clean m-HfO₂(001), F atom (in C5HF6O2; bonded to C; F-C 1.32 Å; one of 2 alike) of reacted hexafluoroacetylacetone (enol) (split into C5HF6O2 (on Hf and O) and H (on O)), coverage 0.95 per nm²; PBEsol ΔSCF on r²SCAN+rVV10 geometries (remark: not checked against measurements; the surface is metastable, as it has a lower form; other products may be lower); core-level F 1s binding-energy shift (relative to F bonded to C in gaseous Hhfac, F-C 1.35 Å): -0.98 eV